Computed values

CdSTe2Zn2 (space group #44) was studied in DFT-r2SCAN, where its electron effective mass equals 0.12 m_e.
Ac4As3Cd4O4P (space group #107) was studied in DFT-r2SCAN, where its electron effective mass equals 0.18 m_e.
Mg2PbS3 (space group P-3m1) was studied in PBEsol+D3(BJ), where its electron effective mass equals 0.37 m_e.
Within rSCAN, BaHBrCl (space group Pm) is found to have an electron effective mass of 0.56 m_e.
scandium orthotantalate (ScTaO4) (space group #10) was studied in rVV10 (remark: doubtful), where its electron effective mass equals 1.42 m_e.
Within vdW-DF, an atomically thin sheet of plumbous oxide (PbO) (space group #62) (4 layers) is found to have an electron effective mass of 0.27 m_e.
Within DFT (LDA), Al2MgS2Se2 (space group #5) is found to have an electron effective mass of 0.28 m_e.
HgS3SeZn3 (space group #160) was studied in r2SCAN+SOC, where its electron effective mass equals 0.14 m_e.
Within vdW-DF2, S2SnSr (space group #11) is found to have an electron effective mass of 0.32 m_e.
Within HISS, Ag2SnTe3 (space group Fdd2) is found to have an electron effective mass of 0.07 m_e.
Hf4Se5S3 (space group Pm) was studied in GLLB-SC, where its electron effective mass equals 0.47 m_e.
Within PBEsol+U+SOC, Cr2AsPS8 (space group Cm) (remark: doubtful) is found to have an electron effective mass of 0.60 m_e.
Within DFT-PBEsol, Ge4Hf4NiPdPt2 (space group #8) (remark: doubtful) is found to have an electron effective mass of 1.01 m_e.
Within DFT-r2SCAN, ClF2NaSn (space group #11) is found to have an electron effective mass of 0.80 m_e.
BrO3Tl (space group #160) was studied in DFT-r2SCAN, where its electron effective mass equals 0.68 m_e.
Within DFT-PBEsol, CaCl2I2Rb2 (space group #139) is found to have an electron effective mass of 0.33 m_e.
Within DFT-PBEsol, O6Pb3Sn (space group #148) is found to have an electron effective mass of 1.81 m_e.
Within rMS-RPBEl, Al5P2Sb3 (space group R3m) is found to have an electron effective mass of 0.19 m_e.
An atomically thin sheet of beta-diarsenic tritelluride (2 layers) was studied in HISS+SOC, where its electron effective mass equals 0.14 m_e.
Ga3InMg2O12Zn4 (space group #6) was studied in DFT-PBEsol, where its electron effective mass equals 0.20 m_e.
Within DFT-PBEsol, BeZn3HgTe5 (space group P1) is found to have an electron effective mass of 0.09 m_e.
Within HLE17, AlBi3Cs3Ga2H3 (space group #146) (remark: doubtful: the gap is so narrow that the bands may be inverted) is found to have an electron effective mass of 0.03 m_e.
CsK3Sc4Te8 (space group #44) was studied in BLYP (remark: doubtful), where its electron effective mass equals 0.73 m_e.
Within DFT-HSE06, an atomically thin sheet of γ-palladous chloride (space group #14) (1 layer) is found to have an electron effective mass of 1.00 m_e.